formula	space group	functional	remark	result
intermetallic YNiSn$_{4}$	#65	r²SCAN	-	real part of the dielectric function at 633 nm -5.8; imaginary part of the dielectric function at 633 nm 24
AcAgOS	#129	r²SCAN	-	m$_{e}$* in the ab plane 0.28 m₀; effective mass of electrons along the crystallographic c axis 0.37 m₀
Li$_{3}$Mo(PO$_{4}$)$_{2}$	#12	r2SCAN+U	-	effective mass of electrons 7.70 m₀
ferroelectric LiTaO$_{3}$	#161	r²SCAN	-	hole effective mass in the ab plane 2.9 m₀; hole effective mass along the c axis 3.6 m₀
intermetallic YTa$_{6}$Sn$_{6}$	#191	r²SCAN	metallic, and in good metals electrons carry most of the heat	bulk-to-shear modulus ratio 1.55; v$_{l}$ 4.75 km s⁻¹; transverse acoustic velocity 2.80 km s⁻¹; Debye velocity 3.10 km s⁻¹; Debye temperature T$_{D}$ 334 K; κ$_{L}$,min 0.75 W/m·K
intermetallic Sr$_{3}$YPd$_{8}$	#160	r²SCAN	-	interband ε$_{2}$ at 0.5 eV 27; interband ε$_{2}$ at 0.75 eV 30; interband ε$_{2}$ at 1 eV 31; interband ε$_{2}$ at 1.25 eV 27; interband ε$_{2}$ at 1.5 eV 25; interband ε$_{2}$ at 2 eV 20
Tl2Ni(CN)4	P21/c	r²SCAN	-	bulk elastic modulus 20 GPa
intermetallic Y$_{2}$Sn$_{5}$	#59	r²SCAN	-	first-neighbor distance r(Sn–Sn) 2.89 Å; closest Y–Sn contact distance 3.16 Å
Zr$_{3}$TiAs$_{2}$P$_{2}$	#156	r²SCAN	-	bulk elastic modulus 135 GPa
SnAs$_{2}$Po$_{4}$	#166	r2SCAN+rVV10	-	real part of the dielectric function at 633 nm -42; imaginary part of the dielectric function at 633 nm 24
BiMnInO$_{6}$ (bismuth manganese indium oxide)	#163	r2SCAN+U	-	G 75.5 GPa; Young's modulus E 197 GPa; lateral contraction ratio ν 0.30; mass density 7.38 g/cm^3; bulk modulus 158 GPa; A$_{U}$ 0.24
CuAuSbTe	R-3m	r²SCAN	-	density of states at the Fermi level 0.47 per eV per atom